First-principles data

* ordered inverse spinel Zn2SnO4 [P4122, #91]: r²SCAN+rVV10 modulus of rigidity 64 GPa, tensile modulus 172 GPa
* ReSi2 [I4/mmm]: r²SCAN+rVV10 ΔEf -0.17 eV atom⁻¹; vs measured: formation enthalpy = -16.6 kcal/mol, or -0.24 eV/atom (tetragonal)
* orthorhombic Y2HfN3 [Immm, #71]: DFT (r2SCAN) modulus of rigidity 152 GPa, tensile modulus 364 GPa
* tetragonal ordered Mg0.5Cd0.5SnSb2 [I-4, #82]: hybrid DFT (HSE06) calculated min. direct gap 0.65 eV, calculated band gap including spin-orbit coupling 0.42 eV
* BiInSe2 [C2/m], neutral Bi vacancy, Bi-rich: r²SCAN+rVV10 defect formation energy 1.10 eV
* cobaltite (CoAsS), (001)-oriented surface, no spin: DFT (r2SCAN) (remark: may be polar) γ_surf 1.22 J/m²
* hexagonal AlZr3N2 [P63/mmc, #194]: r²SCAN+rVV10 volume 14.8 Å3/atom
* orthorhombic Mg2InSbN4 [Pmn21, #31]: r²SCAN+rVV10 ΔEf -0.49 eV atom⁻¹
* Y6C2N [C2/m], (20-1) surface: DFT (LDA) vacuum work function 4.03 eV
* orthorhombic Ca2La2O5 [Cmce, #64]: hybrid DFT (HSE06) magnetization M 0.00 Bohr magnetons per atom
* monoclinic Ag3In(PO4)2 [C2/m, #12]: DFT (r2SCAN) ΔEf -1.67 eV atom⁻¹
* tetragonal Rb2K2OBr2 [I4/mmm, #139]: r²SCAN+rVV10 magnetization M 0.00 Bohr magnetons per atom
* Cd4TeSe3 [Pmm2]: r²SCAN+rVV10, without spin-orbit coupling, over all directions electron band mass 0.10 m0
* tetragonal Ti5Cu3 [P4/mmm, #123], (104)-oriented surface: DFT (r2SCAN) vacuum work function 4.15 eV
* cubic ordered Ga0.875Al0.125As [F-43m, #216]: hybrid DFT (HSE06) hole Fermi surface complexity factor (HSE06) 2.0, smallest principal hole effective mass (HSE06) 0.40 m0, HSE06 hole effective mass along the heaviest direction 0.40 m0, HSE06 minimum direct VB1–VB2 splitting near the VBM 0.00 eV, assured Nv*K* for holes (HSE06) 2.0, assured hole DOS mass mdh calculated with the HSE06 hybrid functional 0.63 m0
* orthorhombic NdGaTe2 [Cmcm, #63]: r²SCAN+rVV10 modulus of rigidity 25 GPa, tensile modulus 65 GPa
* trigonal RbBa7Ru16O48 [P-31m, #162]: DFT (r2SCAN) volume 15.0 Å3/atom
* rhombohedral ScInTe2 [R-3m, #166]: r²SCAN+rVV10 E_form of the lowest-energy stoichiometric antisite pair 1.57 eV
* orthorhombic Ca2CuSi3 [Fmmm, #69]: DFT (r2SCAN) density 3.12 g/cm³, energy above the convex hull of competing phases -77 meV per atom, energy of cohesion 4.25 eV atom⁻¹, Fermi-level density of states 0.13 per eV per atom
* tetragonal Al2BiSb [I-42d, #122]: DFT (r2SCAN) magnetization M 0.00 Bohr magnetons per atom
* monoclinic Ag2HgSiSe3S [Cm, #8], H at an interstitial site (H(i)): r²SCAN+rVV10, against HSE06's band edges energy separation between the deepest defect level and the nearest band edge 0.15 eV, EC − ED 0.15 eV, acceptor CTL w.r.t. VBM 1.07 eV, formation energy of interstitial H⁺ with the Fermi level at the valence band maximum 0.53 eV
* V3GeC [Cmcm]: DFT (r2SCAN) calculated VBM–CBM gap 0.00 eV
* cubic Ti7TaC8 [Fm-3m, #225]: DFT (r2SCAN) magnetization M 0.00 Bohr magnetons per atom
* tetragonal Ba2MnO4 [I4/mmm, #139]: r²SCAN+U density 6.38 g/cm³, energy above the convex hull of competing phases 27 meV per atom